DFT results

1. monoclinic CdZnSiO4 (P2/m, No. 10): PBEsol average bond length from Cd to its 7 closest atoms 2.358 angstrom